First-principles data

Fd-3m Gd2Ti2O7(110) on Pnma SrY2O4(001); r2SCAN+rVV10; W_sep: 1.36 J/m²; shortest nearest-neighbour distance across the interface: 1.91 Å; interface dipole potential step ΔV: 0.476 eV
RuO2(101) (P4_2/mnm) on top of Pr2O2Se(0001) (P-3m1), fit 2; r2SCAN+rVV10 (remark: this method failed a lab check: work of separation); W_sep: 1.45 J/m²
LaRh(010) (Cmcm) on top of MoTe2(0001) (P6_3/mmc); r2SCAN+rVV10 (remark: this method failed a lab check: work of separation); W_sep: 0.775 J/m²
CdSnP2(110) (I-42d) on top of BiInO3(100) (Pna2_1); r2SCAN+rVV10; W_sep: 1.16 J/m²; shortest nearest-neighbour distance across the interface: 2.01 Å; interface dipole potential step ΔV: 0.0547 eV
MgI2(0001) (P-3m1) on top of Rb2SnCl6(111) (Fm-3m); r2SCAN+rVV10; W_sep: 0.189 J/m²; shortest nearest-neighbour distance across the interface: 3.67 Å; interface dipole potential step ΔV: 0.163 eV
Pt(111) (Fm-3m) on top of PtSi(011) (Pnma), fit 2; r2SCAN+rVV10; W_sep: 3.55 J/m²; shortest nearest-neighbour distance across the interface: 2.23 Å; contact potential difference Φ(Pt) − Φ(PtSi): 0.867 eV
Fm-3m LiF(100) on P63/mmc MgMoN2(10-14), fit 2; r2SCAN+rVV10; W_sep: 1.20 J/m²; shortest nearest-neighbour distance across the interface: 2.03 Å; interface dipole potential step ΔV: -1.21 eV
RbLuSe2(0001) (R-3m) on top of LaOCl(001) (P4/nmm); r2SCAN+rVV10; W_sep: 0.183 J/m²; shortest nearest-neighbour distance across the interface: 3.47 Å; interface dipole potential step ΔV: -1.66 eV
Y5Ge3(0001) (P6_3/mcm) on top of Y5Si3(0001) (P6_3/mcm); r2SCAN+rVV10; W_sep: 2.78 J/m²; shortest nearest-neighbour distance across the interface: 3.03 Å; contact potential difference Φ(Y5Ge3) − Φ(Y5Si3): -1.25 eV
Fd-3m La2Zr2O7(110) on F-43m TbNiSb(110); r2SCAN+rVV10; W_sep: 0.937 J/m²; shortest nearest-neighbour distance across the interface: 1.99 Å; interface dipole potential step ΔV: -1.04 eV
Ti5Te4(100) (I4/m) on top of Cu2O(110) (Pn-3m); r2SCAN+rVV10 (remark: this method failed a lab check: work of separation); W_sep: 1.00 J/m²
P63/mmc K3Sb(10-11) on P63/mmc Al5C3N(0001), fit 2; r2SCAN+rVV10; W_sep: 0.356 J/m²; shortest nearest-neighbour distance across the interface: 3.15 Å; interface dipole potential step ΔV: -1.25 eV
Co2MnSi(111) (Fm-3m) on top of Co(111) (Fm-3m); r2SCAN+rVV10; W_sep: 4.52 J/m²; shortest nearest-neighbour distance across the interface: 2.20 Å; contact potential difference Φ(Co2MnSi) − Φ(Co): -1.58 eV
HoHg(110) (Pm-3m) on top of Cr(110) (Im-3m); r2SCAN+rVV10; W_sep: 3.16 J/m²; shortest nearest-neighbour distance across the interface: 2.69 Å; contact potential difference Φ(HoHg) − Φ(Cr): -1.01 eV
Sn(110) (I4_1/amd) on top of YGa2(10-11) (P6/mmm), fit 2; r2SCAN+rVV10; W_sep: 1.50 J/m²; shortest nearest-neighbour distance across the interface: 2.64 Å; contact potential difference Φ(Sn) − Φ(YGa2): 0.413 eV
BN(0001) (P6_3/mmc) on top of InP(110) (F-43m); r2SCAN+rVV10; W_sep: 0.256 J/m²; shortest nearest-neighbour distance across the interface: 3.35 Å; interface dipole potential step ΔV: -0.301 eV
Al(111) (Fm-3m) on top of Ge2As2Te5(0001) (P-3m1); r2SCAN+rVV10 (remark: this method failed a lab check: work of separation); W_sep: 0.634 J/m²
Au(111) (Fm-3m) on top of La(0001) (P6_3/mmc), fit 2; r2SCAN+rVV10; W_sep: 3.07 J/m²; shortest nearest-neighbour distance across the interface: 2.93 Å; contact potential difference Φ(Au) − Φ(La): 1.99 eV
Sb2Te3(0001) (R-3m) on top of BaMoO4(101) (I4_1/a); r2SCAN+rVV10; W_sep: 0.277 J/m²; shortest nearest-neighbour distance across the interface: 3.19 Å; interface dipole potential step ΔV: 0.531 eV
Cu3NbSe4(110) (P-43m) on top of RbCl(110) (Fm-3m); r2SCAN+rVV10; W_sep: 0.559 J/m²; shortest nearest-neighbour distance across the interface: 2.20 Å; interface dipole potential step ΔV: 1.29 eV
MoTe2(0001) (P6_3/mmc) on top of AlInAs2(100) (P-4m2) [zincblende (110)], fit 2; r2SCAN+rVV10; W_sep: 0.261 J/m²; shortest nearest-neighbour distance across the interface: 3.55 Å; interface dipole potential step ΔV: -0.127 eV
La4Ti3O12(10-14) (R-3) on top of BaMoO4(001) (I4_1/a); r2SCAN+rVV10; W_sep: 0.958 J/m²; shortest nearest-neighbour distance across the interface: 2.41 Å; interface dipole potential step ΔV: -0.250 eV
W2C(101) (ζ-Fe2N type) with a Sn(100) overlayer; r2SCAN+rVV10; W_sep: 2.42 J/m²; effective work of adhesion min(W_sep, 2γ_metal): 1.19 J/m²; contact angle (CA): 0 deg; equilibrium interfacial distance d_0: 1.92 Å
Co2Al9(101) (P2_1/c) on top of SmSI(0001) (R-3m); r2SCAN+rVV10 (remark: this method failed a lab check: work of separation); W_sep: 0.302 J/m²